First-principles data

Crystal	Space group	Method	Energy of formation [eV per atom]
Ag2BaGeSe4	I222	DFT (r2SCAN)	-0.85
BaB<sub>2</sub>O<sub>3</sub>F<sub>2</sub>	P321	DFT (r2SCAN)	-3.15
Na<sub>2</sub>PtH<sub>4</sub>	I4/mmm	DFT (r2SCAN)	-0.45
Ta<sub>7</sub>Ga	Im-3m	DFT (r2SCAN)	-0.05
ThPdAg	I4/mmm	DFT (PBE)	-0.47
Pd<sub>6</sub>Be	I222	DFT (r2SCAN)	-0.11
LiPdTe	F-43m	DFT (r2SCAN)	-0.71
Heusler Ni2ZrGa	Fm-3m	DFT (r2SCAN)	-0.54